Calculated properties

harmonic transition-state theory on optB88-vdW//rev-vdW-DF2 run on reaction Ru(Me-amd)2(CO)* → Ru(Me-amd)2* + CO* on Ru(0001), Me-amd: N,N'-dimethylacetamidinate (remark: the same calculation in rev-vdW-DF2 missed its lab check on barriers; an earlier saddle may be higher) finished: log10 of the forward rate constant in s⁻¹ (200 °C) = 11.3, log10 of the forward rate constant in s⁻¹ (300 °C) = 11.9, log10 of the forward rate constant in s⁻¹ (400 °C) = 12.3, log10 of the backward rate constant in s⁻¹ (300 °C, per site at unit coverages) = 9.9
harmonic transition-state theory on RPBE//rev-vdW-DF2 run on step MoO2Cl2* + H* → MoO2Cl* + HCl* on Mo(110) with a preadsorbed H coverage of 10.7 nm⁻², slab cell with a surface area of 1.12 nm² (remark: the layer rearranges into a higher form than its reference, and a lower one may exist; it may split as it lands; only an estimate, as no saddle converged; may be too fast, as any rise to the separated fragments isn't counted) finished: log10 of the forward rate constant in s⁻¹ (200 °C, per site at unit coverages) = -2.6, log10 of the forward rate constant in s⁻¹ (300 °C, per site at unit coverages) = 0.7, log10 of the forward rate constant in s⁻¹ (400 °C, per site at unit coverages) = 3.0